| Formula | Space group | Functional | Result |
|---|---|---|---|
| NiFeHfO5 | Cmc2_1 | r²SCAN+U | net spin moment 0.00 μB/atom |
| Cu2NiF8 | Pbcn | r²SCAN+U | ρ 4.79 g cm⁻³; E_hull (compound itself excluded from the hull) 31 meV per atom |